Rb₃SiF₇ (P4/mbm, No. 127)
functional: r²SCAN
electron effective mass: 0.50 m_e

maleevite (BaSi₂B₂O₈)
functional: r²SCAN
electron effective mass: 0.54 m_e

Rb₂NaScF₆ (Fm3̄m, No. 225)
functional: r²SCAN
electron effective mass: 19.00 m_e

Cs2Li3FeO4 (Ibam)
functional: r2SCAN+U
electron effective mass: 43.00 m_e

C₄H₁₂CuN₂O₄ (P2₁/c, No. 14)
functional: r2SCAN+rVV10
electron effective mass: 8.00 m_e

Hf2ON2 (I4/mmm)
functional: r²SCAN
electron effective mass: 0.37 m_e

TlPb2YCl8 (P2/m)
functional: r2SCAN+rVV10
electron effective mass: 0.90 m_e

Ca₄DyO(BO₃)₃ (Cm, No. 8)
functional: r²SCAN
electron effective mass: 0.67 m_e

K₃Ca₂SbO₆ (C2/m, No. 12)
functional: r²SCAN
electron effective mass: 0.47 m_e

RbAgO (I4/mmm)
functional: r²SCAN
electron effective mass: 0.63 m_e

C7H9N3S (P21/c)
functional: r2SCAN+rVV10
electron effective mass: 2.40 m_e

KAl(CO₃)₂ (R3̄, No. 148)
functional: r²SCAN
electron effective mass: 1.30 m_e

Ag₃In₂GaSe₆ (C2, No. 5)
functional: r2SCAN+rVV10
electron effective mass: 0.09 m_e

Ba₃Ca₃As₂P₄ (P6̄2m, No. 189)
functional: r2SCAN+rVV10
electron effective mass: 0.30 m_e

Ag3NbO4 (Pmn21)
functional: r²SCAN
electron effective mass: 1.50 m_e

Na₂MgSe₂ (Ibam, No. 72)
functional: r2SCAN+rVV10
electron effective mass: 0.25 m_e

Mg₄MnTe₅ (I4̄, No. 82)
functional: r2SCAN+rVV10
electron effective mass: 1.70 m_e

C₂HCsN₈ (Pc, No. 7)
functional: r2SCAN+rVV10
electron effective mass: 6.20 m_e

hexagonal barium chloride
functional: r2SCAN+rVV10
electron effective mass: 0.61 m_e

TlMnSn2Cl8 (P-1)
functional: r2SCAN+U+rVV10
electron effective mass: 1.70 m_e

KPbScBr₆ (P3̄1c, No. 163)
functional: r2SCAN+rVV10
electron effective mass: 29.00 m_e

Cs₄Na₂BiAs (P6̄m2, No. 187)
functional: r2SCAN+rVV10
electron effective mass: 0.17 m_e

Fe(BC₄N₄)₂·2H₂O (I4̄2d, No. 122)
functional: r2SCAN+rVV10
electron effective mass: 36.00 m_e

GdGePO (R-3m)
functional: r2SCAN+rVV10
electron effective mass: 0.43 m_e

Cs₃La₂AcSe₆ (C2/m, No. 12)
functional: r2SCAN+rVV10
electron effective mass: 0.56 m_e

C₉H₁₄Cl₂OTi (P2₁, No. 4)
functional: r2SCAN+rVV10
electron effective mass: 30.00 m_e

C₁₂H₈N₂O₄Zn (Fdd2, No. 43)
functional: r2SCAN+rVV10
electron effective mass: 15.00 m_e

CuAlI₂Cl₂ (C2, No. 5)
functional: r2SCAN+rVV10
electron effective mass: 0.40 m_e

Ba₃Ho₂Cu₂PtO₁₀ (C2/m, No. 12)
functional: r²SCAN
electron effective mass: 26.00 m_e

Cs₃GeCl₇ (P4/mbm, No. 127)
functional: r2SCAN+rVV10
electron effective mass: 2.60 m_e

CsCaCuF₆ (Imma, No. 74)
functional: r²SCAN
electron effective mass: 3.00 m_e

SrCoO₂Br (Cmcm, No. 63)
functional: r2SCAN+U
electron effective mass: 1.70 m_e